We ran transition-state theory on HSE06-D3(BJ)//r2SCAN+rVV10 on the reaction NH2* + BuSH → SBu* + NH3 (BuSH = butanethiol) on amino-functionalized HfO2(001) (monoclinic phase, μ-NH2 coverage 3.8/nm², μ-OH coverage 3.8/nm²) (1.06 nm² cell, gas at 10 Pa) (remark: r2SCAN+rVV10 missed its lab check on sticking probabilities; the slab has a lower form) and found that its lg(r_net / s⁻¹) per site, competing pathways excluded, T = 150 °C is 3.9, its lg(r_net / s⁻¹) per site, competing pathways excluded, T = 250 °C is 3.0, its lg(r_net / s⁻¹) per site, competing pathways excluded, T = 350 °C is 2.4 and its lg(r_net / s⁻¹) per site, competing pathways excluded, T = 450 °C is 1.9. We ran ωB97X-D3(BJ) on the gas-phase oxidative addition Pt(CH3)2(cod) + H2O → PtH(CH3)2(cod)(OH) (cod: 1,5-cyclooctadiene) (remark: the path may end in a higher isomer of the product) and found that its d(O–H) of the broken bond in the product is 3.65 Å, its residual O···H Mayer bond order in the product after cleavage of that bond is 0.07, its newly formed Pt–O bond distance in the product is 2.10 Å, its Mayer bond order of the new Pt-O bond in the product is 0.71, its newly formed Pt–H bond distance in the product is 1.57 Å and its Mayer bond order of the new Pt-H bond in the product is 0.84. We ran PBEsol (partly with r2SCAN force constants) + T-matrix and Boltzmann transport on carbon vacancies in 4H-SiC [P63mc, No. 186] (4H polytype, hexagonal (h) C site, charge +2, no free-carrier scattering, 1e20 defects/cm³, 300 K, relaxation-time approximation) (remark: the same calculation in r2SCAN missed its lab check on dopants that give free carriers; the defect's scattering is probably a little low; from a small supercell, whose images affect the defect strongly; a lower structure may have been missed; this charge state may not be the stable one) and found that its 50% accumulation frequency of the lattice thermal conductivity is 2.6 THz and its cutoff phonon mean free path for 50% accumulation of κ_lat is 1600 nm. When a Fe_i center in wurtzite GaN (charge +2, spin 2, about Cs symmetry, nucleus: Ga with 4 N at 1.85 to 2.07 Å and 1 Fe at 2.40 Å, 2.4 Å from the atom with the most spin, mean of 2 alike) is calculated with HSE06, the CQ(⁶⁹Ga) is -46.5 MHz, the η_EFG is 0.40, the ∫(ρ↑ − ρ↓) dV over the atom's Voronoi cell is -0.002 electrons, the atomic s spin population ρs (PAW sphere) is -0.004 electrons, the p-orbital spin population in the atom's PAW sphere is -0.005 electrons and the d-projected spin magnetization within the atom's PAW sphere is 0.005 electrons. We ran PBE0-D3(BJ)//ωB97X-D3(BJ) on gaseous LaCl2(NHMe) (name: dichloro(methylamido)lanthanum) (remark: not checked against measurements) and found that its vertical ionization energy is 8.77 eV, its adiabatic ionisation potential (AIP) is 7.89 eV, its vertical electron affinity is 0.88 eV, its EA_adiab is 0.94 eV and its E(neutral) − E(anion) at the anion's equilibrium geometry is 1.09 eV. When the reaction O-H* + HfCp(OMe)3 → O-Hf(C5H5)(OMe)2* + MeOH (HfCp(OMe)3 = (cyclopentadienyl)trimethoxohafnium) on methyl-terminated amorphous SiO2 with residual OH (2.8 Si-CH3 and 1.4 OH per nm²), a model of SiOCH (1.45 nm² cell) is calculated with r2SCAN+rVV10 (remark: one patch of a glass that a learned potential made; the slab may have a lower form), the partial charge of the reacting H atom at the transition state from Bader analysis is 0.64 e and the partial charge of the reacting Hf atom at the transition state from Bader analysis is 2.54 e. When an O atom (bonded to 1 In and 2 Ga; 3.14 Å from the defect) at an O vacancy (charge +2; the missing O was bonded to 1 In, 1 Ga and 1 Zn; nearest metals Zn at 2.0 Å, Ga at 2.3 Å, In at 2.5 Å, Ga at 3.1 Å and Ga at 3.3 Å) in amorphous InGaZnO4 is calculated with LAK on r2SCAN geometries (remark: such values missed their lab check; a learned potential made the glass), the nuclear quadrupole coupling constant C_Q of ¹⁷O is 5.18 MHz. We ran r2SCAN+rVV10 on an isolated slab of 6 cation layers cleaved from bulk α-Ga2O3 (corundum, R-3c) along the (11-20) plane (indexed on a 5.0 × 5.0 × 13.4 Å cell, with 2 H2O taken up on each face per 39 Å² cell) (remark: not checked against measurements) and found that its ECoN in cation layer 1 from the surface (mean of both sides) is 5.2, its ECoN in cation layer 2 from the surface (mean of both sides) is 5.6 and its ECoN in cation layer 3 from the surface (mean of both sides) is 5.7. We ran r²SCAN on O interstitial in an Ru(0001)/amorphous Al2O3/Ru(0001) stack (8.3 Å from the electrode's outer plane at interface 1, in the amorphous Al2O3, 10.5×10¹³ per cm²) (remark: one site in one model; includes a wider rearrangement of the stack; a lone defect's would differ; only one void was searched; not checked against measurements) and found that its defect formation energy, EF set by the metal electrode, μ from the total energy of the O2 molecule is -2.58 eV. We ran harmonic transition-state theory on optB88-vdW//rev-vdW-DF2 on MoBr4_ads → MoBr3_ads + Br_ads on silicon-terminated tetragonal MoSi2(112) (remark: the same calculation in rev-vdW-DF2 missed its lab check on barriers; it probably has a faster way to split) and found that its log10 of the forward rate constant in s⁻¹ at 200 °C is 12.2, its log10 of the forward rate constant in s⁻¹ at 300 °C is 12.2, its log10 of the forward rate constant in s⁻¹ at 400 °C is 12.3, its log10 of the reverse rate coefficient in s⁻¹ per surface site at 300 °C, for unit coverages of the reacting species is -4.4 and its reactive sticking coefficient at 300 °C (log10) is 0.0. When H interstitial near the interfaces of Hf0.5Zr0.5O2 on SiO2 on Si(001) (1.0 Å into the Si from interface 1, the upper (001) face of Si against SiO2, bonded to 2 Si at charge +1, bonded to 1 Si at charge -1) is calculated with TASK (remark: one site in one model; a metastable level in HSE06; a lower state of another sort isn't counted; the same calculation in HSE06 missed its lab check), the thermodynamic transition level ε(+1/0) relative to the Si valence band maximum is 0.94 eV. When 6-atom Al nucleus on a substrate-free MoS2 monolayer with one S vacancy for every 16 top S sites (lowest flat-lying form) is calculated with r2SCAN+rVV10 (remark: the flat form isn't level), the minimum Al–Al distance within the cluster is 2.53 Å, the shortest bond length to surface S is 2.40 Å, the Hirshfeld net spin population N↑ − N↓ of the cluster is 0.0 μB and the adhesion energy relative to the free cluster frozen in its supported geometry (positive = bound) is 5.47 eV. We ran ωB97M-V//ωB97X-D3(BJ) on gaseous Nb(OH)2 (name: dihydroxoniobium) and found that its spin multiplicity of the lowest electronic state is 4. We ran r2SCAN on r2SCAN+rVV10 geometries on an O atom (bonded to O, and to Si of the surface; one of 2 alike) of intact adsorbed O2 on pristine CoSi2(111) terminated by a complete Si–Co–Si triple layer (coverage 0.91 per nm²) (remark: at best metastable, as a reacted form is lower; a bond of the surface opens) and found that its Bader atomic charge q(O) in the electronic ground state is -0.81 e, its Bader atomic charge q(O) in the core-hole final state, hole charge counted is -0.57 e, its Bader electrons gained by the adsorbate upon core-hole creation (overestimates the charge transfer) is 0.75 and its range of initial-state O 1s core-level shifts among like atoms (max − min) is 0.11 eV. We ran r2SCAN+rVV10 on single K atom on freestanding monolayer h-BN with one B vacancy (remark: this method missed its lab check) and found that its binding energy at the most stable site, relative to the free atom (positive = bound) is 4.22 eV, its energy at the penetration transition state, referenced to the free atom is 1.50 eV, its energy relative to bulk K at its deepest site is -3.30 eV, its ΔETS for passing through the sheet (ref. bulk K) is 2.42 eV, its lowest-energy-site energy with respect to an adatom on the pristine monolayer is -4.03 eV and its transition-state energy for passing through the sheet, relative to an adatom on the pristine sheet is 1.69 eV. When CH3NC* + O* -> CH2NC* + OH* on W (110) is calculated with harmonic transition-state theory on optB88-vdW//rev-vdW-DF2 (remark: the same calculation in rev-vdW-DF2 missed its lab check on barriers), the log10(kf/s⁻¹) at 200 °C, per site at unit coverages is -5.6, the log10(kf/s⁻¹) at 300 °C, per site at unit coverages is -2.5, the log10(kf/s⁻¹) at 400 °C, per site at unit coverages is -0.3 and the log10 of the reverse rate coefficient in s⁻¹ per surface site at 300 °C, for unit coverages of the reacting species is 9.6.